First-principles data

crystal	case	theory	remark	result
Al₀.₆₇Sc₀.₃₃N (wurtzite), Ca content 4.17% and Si content 4.17% of cation sites	stress-free, Al₂₈Sc₁₆Si₂Ca₂N₄₈ SQS supercell, one configuration	HSE06	the same calculation in r2SCAN+rVV10 missed its lab check	εxx^∞ (x ⊥ c) 4.77; out-of-plane optical dielectric constant (parallel to c) 4.97
Ru(0001) (clean surface)	reaction RuO4 → RuO4* (between the inhibitors) at a full inhibitor layer of ethanethiol (bound by EtSH → C2H5S* + ½ H2; 6.3 per nm²), lateral cell area: 1.57 nm²	rev-vdW-DF2//r2SCAN+rVV10	not checked against measurements; the inhibitors move aside, over an unknown barrier	energy change of reaction from isolated reactants to adsorbed products -1.89 eV
gas-phase dissociation LuMe2 → LuMe + CH3	-	ωB97M-V//ωB97X-D3(BJ)	not checked against measurements	D_0 2.05 eV
second transition state in the aqueous cleavage of the Si-Cl bond of SiH(SiH3)2-Cl (a cluster model of silicon after a halogen's etch) by water	3 further explicit waters, in pure water, associative path; at this point: Si-Cl breaks and H transfer	B3LYP-D4/C-PCM	-	Si(central)–Cl(leaving) bond length 2.708 angstrom; imaginary frequency (absolute value) 562 1/cm
originally pristine α-quartz SiO₂(0001) siloxane surface that has adsorbed 0.7 HCl per square nanometer	lateral cell area of 1.44 nm²	r2SCAN+rVV10	a rebuilt layer, which a real surface needn't reach	shift of the vacuum level from the unmodified surface, relative to the potential deep in the slab -0.13 eV
gaseous SeH(OiPr)⁻	doublet, anion of: hydrido(isopropoxo)selenium	ωB97X-D3(BJ)	-	q_Hirshfeld(Se) -0.41 e; Hirshfeld atomic charge of the terminal H on the Se centre -0.01 e; Hirshfeld charge on the isopropoxide ligand -0.58 e; Hirshfeld atomic spin population of selenium 0.58; Hirshfeld spin density on the terminal H of the central Se atom 0.01; Hirshfeld spin on the isopropoxo ligand 0.40
glassy Ga₂O₃	Ga atom (bonded to 4 O; 2.44 Å from the defect) at interstitial H (charge +1; as a hydroxyl; nearest metals Ga at 2.4 Å, Ga at 2.4 Å, Ga at 2.7 Å, Ga at 2.7 Å and Ga at 2.7 Å)	r2SCAN	such values missed their lab check; a learned potential made the glass; the sign means little, as η is near 1	⁷¹Ga quadrupolar coupling constant C_Q -9.4 MHz; η (EFG) 0.99
rough Rh(100) (fcc, 0.25 ML self-adatoms, random lattice sites)	configurational average (2 samples), supercell area A = 116 Å²	LAK + Boltzmann transport	the same calculation in r2SCAN missed its lab check	diffuse scattering fraction 1 - p (0 for specular scattering) 0.790; (ρ_film − ρ0)·t/2 for a thick film with two identical surfaces 5.22 μΩ cm nm